Calculations on orthorhombic cesium magnesium cadmium arsenide CsMg2Cd2As3 in Pmmm, #47 with HSE06 yield a calculated minimum vertical band gap of 1.344 eV.
With evGW0@r2SCAN, we obtain for InAl3NAs3 in Pmm2 a calculated minimum vertical band gap of 1.149 eV.
With vdW-DF3-opt2, we obtain for orthorhombic carbon dioxide in Pbcn, #60 (4.5 GPa) a calculated minimum vertical band gap of 6.604 eV.
With optB86b-vdW, we obtain for triclinic C6H5ClN2 in P-1, #2 (6 GPa) a calculated minimum vertical band gap of 2.117 eV.
With HSE06, we obtain for hexagonal K4Na2PBi in P-6m2, #187 a calculated minimum vertical band gap of 0.466 eV and a harmonic average of the effective mass of holes over crystal directions of 0.362 m_e.
Calculations on triclinic C3H7PO2 in P-1, #2 (4 GPa) with HSE06+D3 yield a calculated minimum vertical band gap of 5.247 eV and a harmonic average of the effective mass of holes over crystal directions of 1.704 m_e.
With HSE06, we obtain for trigonal beryllium cadmium telluride BeCd5Te6 in P3m1, #156 a calculated minimum vertical band gap of 1.695 eV.
Calculations on CSe2 in Pbcn with HSE12s yield a calculated minimum vertical band gap of 3.068 eV and a harmonic average of the effective mass of holes over crystal directions of 0.925 m_e.
Calculations on NaCuCdS2 in P3m1 (at 6 GPa) with DSH yield a calculated minimum vertical band gap of 2.220 eV.
With N12-SX, we obtain for monoclinic Ca2WSeO8 in P2/c, #13 (uniaxial strain ε = +1.5% along [100]) a calculated minimum vertical band gap of 5.973 eV.
With HSE06, we obtain for AlSnSb in P-3m1 a calculated minimum vertical band gap of 0.966 eV.
With EV93, we obtain for CBr4 in C2/c (at 8 GPa) a calculated minimum vertical band gap of 2.867 eV.
With HSE06, we obtain for orthorhombic Ga2STe2 in Imm2, #44 a calculated minimum vertical band gap of 2.425 eV.
Calculations on akimotoite (magnesium metasilicate) ((11-20) biaxial strain, ε_∥ = +3%, ε_⊥ = 0) with HSE06 yield a calculated minimum vertical band gap of 7.486 eV, a median ħω of optical transitions of 14.93 eV, an E_strain of 21.84 meV atom⁻¹ and an average in-plane normal stress (+ tensile, − compressive) of 12.89 GPa. Experimentally, unstrained MgSiO3 (enstatite, Pbca) has a band gap of 8.8 eV (300 K, normal-incidence specular reflectance).
Calculations on trigonal InBPSb in P3m1, #156 with HSE06 yield a calculated minimum vertical band gap of 1.200 eV.
With GW (G0W0@r2SCAN), we obtain for orthorhombic lanthanum palladium oxide La4PdO8 in Cmmm, #65 a calculated minimum vertical band gap of 3.177 eV.
With DD-r2SCANH, we obtain for alpha-CO in P213 a calculated minimum vertical band gap of 12.58 eV.
With r²SCAN, we obtain for tetragonal Na2LiPSe4 in I-4, #82 a calculated minimum vertical band gap of 1.787 eV.
With r²SCAN, we obtain for PbZnSSe in Cm a calculated minimum vertical band gap of 1.533 eV.
With HSE06, we obtain for HfSnPtS6 in P-31c a calculated minimum vertical band gap of 2.378 eV.
With TASK, we obtain for monoclinic Au2SO3 in P21/c, #14 a calculated minimum vertical band gap of 2.047 eV.
With HISS, we obtain for cubic Zr-Ru-Co-Ga compound ZrRuCoGa in F-43m, #216 (remark: doubtful) a calculated minimum vertical band gap of 0.597 eV.
Calculations on rhombohedral Ga7As6Sb in R3m, #160 (ε_biax = +3% in the (0001) plane) with HSE06 yield a calculated minimum vertical band gap of 0.317 eV.
With HSE06@PBE, we obtain for tetragonal CsAg2PS4 in I-42m, #121 a calculated minimum vertical band gap of 2.845 eV.